Calculated properties

1. BaAuSi in Pmma: r2SCAN Drude plasma energy (mean over directions) 3.662 eV, resistivity times mean free path, ρλ (mean over directions) 27.14 10⁻¹⁶ Ω m²
2. GaMg in Cmmm: PBEsol (remark: doubtful) Drude plasma energy (mean over directions) 8.598 eV, resistivity times mean free path, ρλ (mean over directions) 8.732 10⁻¹⁶ Ω m²